Simulation summary

| Compound | Symmetry | System | Theory | Largest lasting magnetic moment of any d shell in the paramagnetic regime [μ_B] | Maximum short-time (τ = 0) d-shell moment [μ_B] |
|---|---|---|---|---|---|
| tetragonal TaFePt14 | P4/mmm, tetragonal | neutral Pt vacancy (V_Pt) (site 3 of 5), 32-site supercell | PBEsol+DMFT | 2.908 | 3.049 |
| trigonal Fe5Co | P-3m1, trigonal | - | PBEsol+DMFT | 0.486 | 1.894 |